Calculated properties

When Pd$_\text{Pt}$ (next to 8 Pt and 4 Y) in YMnPt$_6$ in P4/mmm, tetragonal (1 of 24 replaced) is calculated with GGA-PBEsol, the density of states within about 0.4 eV of the Fermi energy is 0.747 states/eV per atom, the spin polarization near the Fermi level is 16.90 %, the total spin moment per cell is 16.17 Bohr magnetons and the maximum site-projected spin moment is 3.789 Bohr magnetons.
We ran HSE06 on PdAu$_2$Cu$_2$Zn$_2$ in C2/m, monoclinic and found that its calculated bandgap is 0.00 eV.
We ran HSEsol on V$_\text{Be}$[0] in BeZn$_3$S$_2$Se$_2$ in Cmm2, orthorhombic (32-atom host supercell) (remark: doubtful) and found that its total spin moment per cell is 0.250 Bohr magnetons and its maximum site-projected spin moment is 0.033 Bohr magnetons.
When a 2D sheet of TaS$_2$H in R3m, rhombohedral (2-layer slab) is calculated with SCAN, the E$_{vac}$ − E$_{VBM}$ is 6.59 eV.
We ran LDA on the (101) surface of delta′-Ti2N in I41/amd (3.7 Å film) (remark: doubtful: it includes the strain energy of another functional's geometry) and found that its surface energy per unit area is 2.79 J m⁻².
When I$_\text{Cl}$ in RbNbCl$_6$ in R$\bar{3}$m, rhombohedral (1 of 24 replaced) is calculated with r²SCAN (remark: doubtful: it includes the strain energy of another functional's geometry), the substitutional energy is 1.37 eV.
We ran optPBE-vdW on a (100)-oriented surface of In$_4$GeS$_3$ in Pmmn, orthorhombic (slab thickness = 8.3 Å) and found that its calculated bandgap is 0.00 eV.
When P$_\text{Se}$ (next to 4 Mg) in Mg$_2$HgZn$_2$Se$_5$ in I$\bar{4}$m2, tetragonal (1 of 25 replaced) is calculated with PBE0, the total spin moment per cell is 1 Bohr magnetons and the maximum site-projected spin moment is 0.280 Bohr magnetons.
When a (010)-oriented surface of TiNbNi in Ima2, orthorhombic (slab thickness = 12.1 Å) is calculated with GGA-PBEsol, the surface energy per unit area is 2.52 J m⁻².
When a 2D sheet of Hf$_2$ZrS$_4$Te$_2$ in C2/m, monoclinic (layer number N = 1) is calculated with HSE06+D3, the cleavage energy E$_{cl}$ is 0.23 J m⁻².
When Pb$_\text{Ga}$ in MgLaPd$_2$Ga in I$\bar{4}$m2, tetragonal (1 of 5 replaced) is calculated with PET-MAD-S 1.6 (machine-learned potential), the substitutional energy is 0.55 eV.
We ran rev-vdW-DF2 on V$_\text{B}$[0] in Cr$_5$B$_2$Ge in I4/mcm, tetragonal (32-atom simulation cell, with respect to the elemental phases) (remark: doubtful: it includes the strain energy of another functional's geometry) and found that its energy of formation is 2.09 eV.
We ran PBEsol+DMFT on SrFeRhAs$_2$ in I$\bar{4}$m2, tetragonal and found that its largest screened d-shell local moment in the paramagnetic phase is 0.463 Bohr magnetons, its maximum short-time (τ = 0) d-shell moment is 1.868 Bohr magnetons and its effective mass enhancement is 1.364.
We ran GLLB-SC on Hf$_2$SnS$_6$ in P$\bar{3}$1m, trigonal and found that its m$_e$* is 0.56 mₑ.
We ran r²SCAN on a Cd atom occupying a Mg lattice site in ZnRh5Mg2B2 in P4/mbm (sublattice concentration 1/8) and found that its substitutional energy is 1.07 eV.
We ran GGA-PBEsol on N substituting for O (site 3 of 4) in TiSi3O8 in P3 (1 in 24) and found that its total spin moment per cell is 1 Bohr magnetons and its maximum site-projected spin moment is 0.549 Bohr magnetons.